Simulation summary

Q: What does rev-vdW-DF2 give for SiI3CH2CHCH2 dissociation into CH2CHCH2 and SiI3 on the Si-terminated (011) surface of MnP-type RhSi (lattice axes b < a < c) (remark: this method missed its lab check; a reactant or product has no intact minimum)?
A: The forward barrier Ea,fwd, referenced to the adsorbed reactant is 0.88 eV and the ETS − E(gas-phase reactant) is -0.61 eV.

Q: What does RPBE//rev-vdW-DF2 give for the reaction Mo(N(CH3)2)2(NH)* → Mo(N(CH3)2)(NH)* + N(CH3)2* on Mo/N-terminated β-Mo2N(001) (remark: only an estimate, as no saddle converged)?
A: The forward barrier Ea,fwd, referenced to the adsorbed reactant is 0.62 eV.